orthorhombic Au3Ag2BiIn2 in Fmmm, No. 69 was studied in DFT-HSE06, where its density of states within about 0.4 eV of the Fermi level equals 0.270 states/eV per atom.
Within DFT-HSE06, monoclinic Hf3Cu4Si4 in C2/m, No. 12 is found to have a density of states within about 0.4 eV of the Fermi level of 0.308 states/eV per atom.